Computed values

beta-Ga2O3 (C2/m), Au on Ga's site, charge +1, spin 1/2, on the Ga site with 6 O at a mean 2.00 Å, about C1 symmetry, nucleus: Ga with 4 O at 1.83 to 1.85 Å, 3.42 Å from the atom with the most spin by r²SCAN on HSE06 geometries (remark: the isotropic part lacks core polarization; in a test radical the isotropic part was over 25% off the all-electron value) → ⁶⁹Ga isotropic hyperfine coupling -19.8 MHz, ⁶⁹Ga anisotropic hyperfine parameter b (A∥ = a + 2b) 2.88 MHz
wurtzite gallium nitride, interstitial Au, charge +2, spin 1/2, about Cs symmetry, nucleus: Ga with 4 N at 1.89 to 1.93 Å, 1.89 Å from the atom with the most spin, mean of 2 alike by PBEsol on HSE06 geometries (remark: the isotropic part lacks core polarization) → ⁶⁹Ga isotropic hyperfine coupling -62.5 MHz, ⁶⁹Ga anisotropic hyperfine parameter b (A∥ = a + 2b) 1.88 MHz